Compound; Symmetry; Theory; Remark; Result
Y₂SnSe₄; C2/m; r²SCAN+SOC; The undoped crystal's own electrons and holes change the coefficient by 10 μV/K or more up to 10¹⁸ per cm³ at 900 K, and the second set's often at heavier doping and lower temperature too. Those values hang on the gap, and on giving electrons and holes the same relaxation time. r2SCAN usually makes a gap too narrow. HSE06 gives these bands a gap of 1.20 eV; "undoped conductivity over relaxation time (best conducting, 600 K) 0.0013 ×10¹⁸ per Ω m s; undoped conductivity over relaxation time (best conducting, 900 K) 0.046 ×10¹⁸ per Ω m s; undoped conductivity over relaxation time (second, 600 K) 0.00091 ×10¹⁸ per Ω m s; undoped conductivity over relaxation time (second, 900 K) 0.033 ×10¹⁸ per Ω m s; undoped conductivity over relaxation time (third, 600 K) 0.00071 ×10¹⁸ per Ω m s; undoped conductivity over relaxation time (third, 900 K) 0.024 ×10¹⁸ per Ω m s"
MgHgTe2; Pmn21; HSE06+SOC; -; "undoped conductivity over relaxation time (a, 600 K) 6.5e-05 ×10¹⁸ per Ω m s; undoped conductivity over relaxation time (a, 900 K) 0.0048 ×10¹⁸ per Ω m s; undoped conductivity over relaxation time (b, 600 K) 4e-05 ×10¹⁸ per Ω m s; undoped conductivity over relaxation time (b, 900 K) 0.0030 ×10¹⁸ per Ω m s; undoped conductivity over relaxation time (c, 600 K) 4.2e-05 ×10¹⁸ per Ω m s; undoped conductivity over relaxation time (c, 900 K) 0.0032 ×10¹⁸ per Ω m s"
c-TiS₂; -; r²SCAN+SOC; The undoped crystal's own electrons and holes change the coefficient by 10 μV/K or more up to 10¹⁹ per cm³ at 300 K, up to 10²⁰ at 600 K and up to 10²⁰ at 900 K, and the second set's often at heavier doping and lower temperature too. Those values, of which some even have their sign reversed, hang on the gap, and on giving electrons and holes the same relaxation time. r2SCAN usually makes a gap too narrow. HSE06 gives these bands a gap of 0.23 eV; "undoped conductivity over relaxation time (300 K) 2.0 ×10¹⁸ per Ω m s; undoped conductivity over relaxation time (600 K) 4.9 ×10¹⁸ per Ω m s; undoped conductivity over relaxation time (900 K) 8.9 ×10¹⁸ per Ω m s"
Hf2Ni2AlSb; I-42d; r²SCAN+SOC; The undoped crystal's own electrons and holes change the coefficient by 10 μV/K or more up to 10¹⁹ per cm³ at 600 K and up to 10²⁰ at 900 K, and the second set's often at heavier doping and lower temperature too. Those values, of which some even have their sign reversed, hang on the gap, and on giving electrons and holes the same relaxation time. HSE06 gives these bands a gap of 0.59 eV; "undoped conductivity over relaxation time (300 K) 3.7e-05 ×10¹⁸ per Ω m s; undoped conductivity over relaxation time (600 K) 0.044 ×10¹⁸ per Ω m s; undoped conductivity over relaxation time (900 K) 0.59 ×10¹⁸ per Ω m s"
Sn₃TeSeS; P2₁/m; HSE06+SOC; -; "undoped conductivity over relaxation time (300 K) 5.9e-05 ×10¹⁸ per Ω m s; undoped conductivity over relaxation time (600 K) 0.030 ×10¹⁸ per Ω m s; undoped conductivity over relaxation time (900 K) 0.31 ×10¹⁸ per Ω m s"
La2BiO5; P21/c; r²SCAN+SOC; The undoped crystal's own electrons and holes change the coefficient by 10 μV/K or more up to 10²⁰ per cm³ at 300 K, up to 10²⁰ at 600 K and up to 10²¹ at 900 K, and the second set's often at heavier doping and lower temperature too. Those values, of which some even have their sign reversed, hang on the gap, and on giving electrons and holes the same relaxation time. r2SCAN usually makes a gap too narrow. HSE06 gives these bands a gap of 0.11 eV; "undoped conductivity over relaxation time (best conducting, 300 K) 6.9 ×10¹⁸ per Ω m s; undoped conductivity over relaxation time (best conducting, 600 K) 18 ×10¹⁸ per Ω m s; undoped conductivity over relaxation time (best conducting, 900 K) 26 ×10¹⁸ per Ω m s; undoped conductivity over relaxation time (second, 300 K) 1.3 ×10¹⁸ per Ω m s; undoped conductivity over relaxation time (second, 600 K) 4.2 ×10¹⁸ per Ω m s; undoped conductivity over relaxation time (second, 900 K) 7.4 ×10¹⁸ per Ω m s"
La₂AuAs₂O; C2/m; r²SCAN+SOC; The undoped crystal's own electrons and holes change the coefficient by 10 μV/K or more up to 10¹⁹ per cm³ at 300 K, up to 10²⁰ at 600 K and up to 10²⁰ at 900 K, and the second set's often at heavier doping and lower temperature too. Those values, of which some even have their sign reversed, hang on the gap, and on giving electrons and holes the same relaxation time. r2SCAN usually makes a gap too narrow. HSE06 gives these bands a gap of 0.27 eV; "undoped conductivity over relaxation time (best conducting, 300 K) 0.44 ×10¹⁸ per Ω m s; undoped conductivity over relaxation time (best conducting, 600 K) 3.0 ×10¹⁸ per Ω m s; undoped conductivity over relaxation time (best conducting, 900 K) 7.1 ×10¹⁸ per Ω m s; undoped conductivity over relaxation time (second, 300 K) 0.26 ×10¹⁸ per Ω m s; undoped conductivity over relaxation time (second, 600 K) 2.6 ×10¹⁸ per Ω m s; undoped conductivity over relaxation time (second, 900 K) 6.6 ×10¹⁸ per Ω m s"
CaGe₃S₄; Cmcm; HSE06+SOC; -; "undoped conductivity over relaxation time (a, 600 K) 2.9e-05 ×10¹⁸ per Ω m s; undoped conductivity over relaxation time (a, 900 K) 0.0027 ×10¹⁸ per Ω m s; undoped conductivity over relaxation time (b, 600 K) 6.1e-05 ×10¹⁸ per Ω m s; undoped conductivity over relaxation time (b, 900 K) 0.0045 ×10¹⁸ per Ω m s; undoped conductivity over relaxation time (c, 600 K) 0.00017 ×10¹⁸ per Ω m s; undoped conductivity over relaxation time (c, 900 K) 0.011 ×10¹⁸ per Ω m s"
Ca₃Cu₂Zn₂As₄; P3̄m1; r²SCAN+SOC; The undoped crystal's own electrons and holes change the coefficient by 10 μV/K or more up to 10¹⁸ per cm³ at 300 K, up to 10¹⁹ at 600 K and up to 10²⁰ at 900 K, and the second set's often at heavier doping and lower temperature too. Those values hang on the gap, and on giving electrons and holes the same relaxation time. r2SCAN usually makes a gap too narrow. HSE06 gives these bands a gap of 0.61 eV; "undoped conductivity over relaxation time (a, 300 K) 0.085 ×10¹⁸ per Ω m s; undoped conductivity over relaxation time (a, 600 K) 1.3 ×10¹⁸ per Ω m s; undoped conductivity over relaxation time (a, 900 K) 4.3 ×10¹⁸ per Ω m s; undoped conductivity over relaxation time (c, 300 K) 0.0044 ×10¹⁸ per Ω m s; undoped conductivity over relaxation time (c, 600 K) 0.11 ×10¹⁸ per Ω m s; undoped conductivity over relaxation time (c, 900 K) 0.39 ×10¹⁸ per Ω m s"
SrAg2Se2; P-3m1; r²SCAN+SOC; The undoped crystal's own electrons and holes change the coefficient by 10 μV/K or more up to 10¹⁸ per cm³ at 900 K, and the second set's often at heavier doping and lower temperature too. Those values hang on the gap, and on giving electrons and holes the same relaxation time. r2SCAN usually makes a gap too narrow. HSE06 gives these bands a gap of 1.39 eV; "undoped conductivity over relaxation time (a, 600 K) 0.00038 ×10¹⁸ per Ω m s; undoped conductivity over relaxation time (a, 900 K) 0.016 ×10¹⁸ per Ω m s; undoped conductivity over relaxation time (c, 600 K) 0.00039 ×10¹⁸ per Ω m s; undoped conductivity over relaxation time (c, 900 K) 0.017 ×10¹⁸ per Ω m s"
BaCdSbF; P4/nmm; r²SCAN+SOC; The undoped crystal's own electrons and holes change the coefficient by 10 μV/K or more up to 10¹⁹ per cm³ at 600 K and up to 10¹⁹ at 900 K, and the second set's often at heavier doping and lower temperature too. Those values, of which some even have their sign reversed, hang on the gap, and on giving electrons and holes the same relaxation time. r2SCAN usually makes a gap too narrow. HSE06 gives these bands a gap of 0.65 eV; "undoped conductivity over relaxation time (300 K) 0.0016 ×10¹⁸ per Ω m s; undoped conductivity over relaxation time (600 K) 0.15 ×10¹⁸ per Ω m s; undoped conductivity over relaxation time (900 K) 0.84 ×10¹⁸ per Ω m s"
ordered Cd₀.₅Zn₀.₅O; Pmn2₁; r²SCAN+SOC; The undoped crystal's own electrons and holes change the coefficient by 10 μV/K or more up to 10¹⁹ per cm³ at 600 K and up to 10²⁰ at 900 K, and the second set's often at heavier doping and lower temperature too. Those values, of which some even have their sign reversed, hang on the gap, and on giving electrons and holes the same relaxation time. r2SCAN usually makes a gap too narrow. HSE06 gives these bands a gap of 1.47 eV; "undoped conductivity over relaxation time (a, 300 K) 0.0016 ×10¹⁸ per Ω m s; undoped conductivity over relaxation time (a, 600 K) 0.17 ×10¹⁸ per Ω m s; undoped conductivity over relaxation time (a, 900 K) 0.90 ×10¹⁸ per Ω m s; undoped conductivity over relaxation time (b, 300 K) 0.0019 ×10¹⁸ per Ω m s; undoped conductivity over relaxation time (b, 600 K) 0.19 ×10¹⁸ per Ω m s; undoped conductivity over relaxation time (b, 900 K) 1.0 ×10¹⁸ per Ω m s"